r2SCAN with spin–orbit coupling gives Y<sub>4</sub>FeGa<sub>12</sub> (Im-3m, #229) an orbital moments (spins along a, Fe) of 0.063 μB. r2SCAN+U predicts that BaV7O9 (P4/mmm) has a mean Bader basin volume (Ba) of 21.0 Å³, a mean Bader basin volume (V) of 9.8 Å³ and a mean Bader basin volume (O) of 11.4 Å³. r2SCAN+U shifted to the HSE06 gap predicts that RbKUCl<sub>6</sub> (P-31c, #163) has an onset of direct absorption at 1 per μm of 4.85 eV, a computed onset above band gap of 1.52 eV, an onset of direct absorption at 10 per μm of 4.99 eV, a direct absorption at 589 nm of 0.00 per μm and an efficiency of an ideal solar cell 0.5 μm thick by direct absorption of 0.1 %. r²SCAN predicts that Ni2InSi (P63/mmc) has a nearest neighbours (Ni–Si) of 2.33 Å and a nearest neighbours (Ni–In) of 2.69 Å. r²SCAN gives Y<sub>2</sub>NiRu (Amm2, #38) a mean Bader basin volume (Y) of 16.7 Å³, a mean Bader basin volume (Ni) of 22.2 Å³ and a mean Bader basin volume (Ru) of 28.2 Å³. HSE gives Cs2Ag2ZrSe4 (C222) a computed least direct gap of 3.12 eV and a computed band gap with spin-orbit coupling of 2.71 eV. r2SCAN+rVV10 gives Sr<sub>2</sub>MgIr (R3m, #160) a computed band gap of 0.00 eV. r²SCAN predicts that Sr2Rh4SnSb3 (P-4m2) has a plasma frequency of 3.97 eV, a rms Fermi velocity of 5.03 ×10⁵ m/s, a resistivity times mean free path of 16.4 ×10⁻¹⁶ Ω m², a lowest plasma frequency of 3.08 eV, a highest plasma frequency of 4.34 eV and a resistivity times mean free path along best axis of 13.1 ×10⁻¹⁶ Ω m².